First-principles data

ωB97X-D3(BJ) run on gas-phase reaction Ru(C2H5)Cp(CO)2 + HOSiH2OSiH2OH → Ru(OSiH2OSiH2OH)Cp(CO)2 + C2H6, second reactant: a molecular model of a pair of neighbouring silanols; surface modeled: silica finished: H-O Mayer bond order (longer reacting bond in the second reactant) = 0.93